DFT results

wurtzite ZnO (space group P63mc), Sc on Zn's site, with the pure elements as reservoirs by rev-vdW-DF2 with HSE06 band edges (remark: not checked against measurements) => formation energy with the Fermi level at midgap -5.25 eV, most stable charge state with the Fermi level at midgap 1 e
ferroelectric LN, tungsten at an interstitial site, optimal growth conditions for doping, W at 0 eV on a chemical-potential scale where the pure element is 0 by r2SCAN with HSE06 band edges (remark: a lower state may be missing; the guest may have taken a host atom's site; not checked against measurements) => formation energy at the VBM for charge state +2 -4.93 eV
bare Ru(0001), reaction Hf(NMe2)4 → C8H23HfN4* + H* (by C-H scission; Hf(NMe2)4 = tetrakis(dimethylamido)hafnium) at a full inhibitor layer of 1-hexyne (bound by BuCCH → C6H9* + ½ H2; 6.3 per nm²), 1.57 nm² cell, gas at 10 Pa by transition-state theory on optB88-vdW//r2SCAN+rVV10 (remark: not checked against measurements; a surface atom is drawn up, over an unknown barrier; from a constrained structure, not a true saddle; with estimated vibrations) => E_a(from adsorbed state, 250 °C) in the Arrhenius rate law 6.14 eV, log10 of the first-order rate constant for reaction of the adsorbed species, in s⁻¹, at 250 °C -50.5, log10 of the reactive sticking probability at 250 °C -62.8
clean Cu(111), reaction TaCl5 → TaCl4* + Cl* at a full inhibitor layer of aniline (bound by aniline → C6H6N* + ½ H2; 5.4 per nm²), less one molecule per cell,, 10 Pa gas pressure, 1.48 nm² cell by transition-state theory on r2SCAN+rVV10 (remark: not checked against measurements; from a constrained structure, not a true saddle; the top may be a constrained point on the way into the layer; with estimated vibrations) => log10 of the forward prefactor in s⁻¹ at 400 °C, with the adsorbed state as the initial state 12.8, log10 of the first-order rate constant for reaction of the adsorbed species, in s⁻¹, at 400 °C -0.4
wurtzite GaN(0001) capacitor with N-terminated MoN(0001) electrodes under short-circuit boundary conditions, thickness = 8 cation planes, misfit strain applied to the NiAs-type MoN electrodes, abrupt interfaces and a single domain assumed by r2SCAN+rVV10 (remark: not checked against measurements) => mean out-of-plane polar cation–anion off-centring in the bulk material 0.64 angstrom
InGaZnO₄ in a low-density amorphous state at 5.24 g/cm³, O atom (neighbours Ga at 1.82 Å (which has 4 O), Ga at 1.87 Å (3 O), In at 2.24 Å (6 O); 3.09 Å from the defect) at an O vacancy (charge +1; the missing O was bonded to 2 Ga and 1 Zn; nearest metals Zn at 1.8 Å, Ga at 1.8 Å, Ga at 2.8 Å, Ga at 3.7 Å and In at 3.9 Å) by LAK on r2SCAN geometries (remark: a learned potential made the glass; this form is never the stable one in HSE06) => site-projected s spin magnetisation (PAW sphere) 0.006 electrons, l = 1 projected spin population in the atom's PAW augmentation sphere 0.059 electrons
wet-etch step in which H₃PO₄ in water breaks the Ga-As bond of the GaAs cluster model Ga(OH)₂(H₂O)-AsH₂, 1 further explicit water, etchant at 1 mol/L, a path on which the metal first binds the new group by LC-ωPBE-D3(BJ)/SMD//B3LYP-D4 (remark: this method missed its lab check; the metal has fewer neighbors than in many solids, so may react far more easily than its film; the metal may hold too few waters; ωB97M-V's barriers on metals are below measured ones) => Gibbs energy of activation at 25 °C taken as the largest increase from the reactants or any preceding minimum 49.1 kJ/mol, log10 of the per-bond transition state theory rate in s⁻¹ at 25 °C in 1 M etchant 4.2
Mo((CH3)3CN)(N(CH3)2) adsorbed on Mo(321) by r2SCAN+rVV10//rev-vdW-DF2 (remark: the same calculation in rev-vdW-DF2 missed its lab check; a ligand is bound by another atom than usual) => E_f (vs. Mo(s), CH₄(g), NH₃(g), H₂(g)) 1.90 eV